Simulation summary

film of cubic PaN(100) on orthorhombic Ag2O3(010) | r²SCAN+rVV10 | minimum interfacial distance: 1.97 Å | interface dipole (ID): -3.67 eV